Simulation summary

gaseous Ir(iPr-amd), name: (N,N'-diisopropylacetamidinato)iridium / G0W0@ωB97X-D3(BJ)//ωB97X-D3(BJ) (remark: not checked against measurements) / binding energy of occupied level 1 (counted from the highest, with levels of like energy grouped): 5.9 eV / binding energy of occupied level 2 (counted from the highest, with levels of like energy grouped): 6.0 eV / binding energy of occupied level 3 (counted from the highest, with levels of like energy grouped): 6.5 eV / binding energy of occupied level 4 (counted from the highest, with levels of like energy grouped): 7.5 eV / binding energy of occupied level 5 (counted from the highest, with levels of like energy grouped): 8.5 eV / binding energy of occupied level 6 (counted from the highest, with levels of like energy grouped): 11.0 eV
gaseous PdH2, name: palladium dihydride / G0W0@ωB97X-D3(BJ)//ωB97X-D3(BJ) (remark: not checked against measurements; a species has a lower, rearranged form) / binding energy of occupied level 1 (counted from the highest, with levels of like energy grouped): 9.1 eV / binding energy of occupied level 2 (counted from the highest, with levels of like energy grouped): 10.0 eV / binding energy of occupied level 3 (counted from the highest, with levels of like energy grouped): 10.4 eV / binding energy of occupied level 4 (counted from the highest, with levels of like energy grouped): 11.2 eV / binding energy of occupied level 5 (counted from the highest, with levels of like energy grouped): 11.6 eV / binding energy of occupied level 6 (counted from the highest, with levels of like energy grouped): 11.7 eV